Calculated properties

tetragonal CrRu8 (space group I4/mmm) by HSE06 => density of states N(E) averaged over approximately E_F ± 0.2 eV 0.838 states/eV per atom, G_Hill 179.3 GPa, Hill Young's modulus E_H 458.5 GPa, elastic stiffness constant C11 634.1 GPa, elastic stiffness constant C12 131.2 GPa, elastic stiffness constant C13 264.5 GPa
TaNbNi (space group P4/nmm) by LAK => density of states N(E) averaged over approximately E_F ± 0.2 eV 0.876 states/eV per atom
hexagonal Ti4PbSb (space group P-6m2) by PBEsol => density of states N(E) averaged over approximately E_F ± 0.2 eV 1.154 states/eV per atom
rhombohedral ZrIrNiSn (space group R3m), uniaxial strain ∥ [11-20]: -2.4% by LDA (VWN) => density of states N(E) averaged over approximately E_F ± 0.2 eV 0.680 states/eV per atom, average band velocity magnitude at E_F 3.466 10⁵ m/s
Ca2TaPt4Si3 (space group P-4m2) by r2SCAN+SOC => density of states N(E) averaged over approximately E_F ± 0.2 eV 0.655 states/eV per atom
ZrSeTe (space group P3m1), +2.4% biaxial strain in the (0001) plane by LDA => density of states N(E) averaged over approximately E_F ± 0.2 eV 0.206 states/eV per atom
tetragonal Co4Fe3Ni (space group P-4m2), external pressure of 3 GPa by HSE06 => density of states N(E) averaged over approximately E_F ± 0.2 eV 0.347 states/eV per atom, spin polarization near the Fermi level -48.64 %, max. atomic spin moment m_s 3.101 μB
rhombohedral Mo2O3 (space group R-3c), uniaxial strain ∥ [11-20]: +1% by r2SCAN => density of states N(E) averaged over approximately E_F ± 0.2 eV 0.143 states/eV per atom, energy relative to the unstrained structure 0.938 meV per atom, uniaxial stress σ (positive in tension) 3.026 GPa
orthorhombic NbW (space group Amm2) by r2SCAN => density of states N(E) averaged over approximately E_F ± 0.2 eV 0.650 states/eV per atom
orthorhombic IrMoO5 (space group Amm2), external pressure of 2 GPa by LDA => density of states N(E) averaged over approximately E_F ± 0.2 eV 0.277 states/eV per atom
Zr3PbC (space group Cmcm), on the lattice of Zr3GaC by TM => density of states N(E) averaged over approximately E_F ± 0.2 eV 0.504 states/eV per atom
Zr6RuTeSe (space group P-6) by r2SCAN-L => density of states N(E) averaged over approximately E_F ± 0.2 eV 0.777 states/eV per atom
monoclinic ScAg5 (space group C2/m) by SG4 => density of states N(E) averaged over approximately E_F ± 0.2 eV 0.477 states/eV per atom
Hf5Bi4 (space group I4/m) by LDA => density of states N(E) averaged over approximately E_F ± 0.2 eV 1.001 states/eV per atom
Ti3Sn (space group Pmmn), -1% uniaxial strain along [001] by r2SCAN => density of states N(E) averaged over approximately E_F ± 0.2 eV 1.050 states/eV per atom, energy relative to the unstrained structure 1.163 meV per atom, uniaxial stress σ (positive in tension) -1.825 GPa
Fe2CoAlC (space group P4/mmm) by PBEsol => density of states N(E) averaged over approximately E_F ± 0.2 eV 0.919 states/eV per atom, spin polarization near the Fermi level -37.26 %, max. atomic spin moment m_s 0.880 μB, magnetocrystalline anisotropy energy E_MCA (positive favors an easy axis) -0.027 meV per atom, uniaxial magnetocrystalline anisotropy constant K_u (positive for easy axis) -0.432 MJ/m³, orbital magnetic moment of the most magnetic element 0.011 μB